Computed values

time-dependent r2SCAN predicts that cubic Mn2PdS4 (space group Fd-3m, cubic) has a position of the main maximum of −Im(1/ε) in TD-DFT of 22.0 eV.
time-dependent r2SCAN predicts that rhombohedral Ti2CN (space group R-3m, rhombohedral) has a position of the main maximum of −Im(1/ε) in TD-DFT of 24.5 eV.
time-dependent r2SCAN gives Zn3SeS2 (space group Cc) a position of the main maximum of −Im(1/ε) in TD-DFT of 17.2 eV.